1. Y2Mn3NiSi4 (P-4m2): DFT-r2SCAN (remark: doubtful; without LO-TO splitting) top optical phonon 407 cm-1
2. H6InGaN2F6 (Cm), +2% biaxial strain in the (001) plane, other dimensions held: mBJ (remark: doubtful) hole mass (harmonic mean over directions) 5.545 m_e
3. Ag2HfSe3 (Cmc21): revM11 calculated band gap 5.82 eV
4. CsKTeSe (P3m1): DFT-PBEsol (remark: doubtful) hole mass (harmonic mean over directions) 1.506 m_e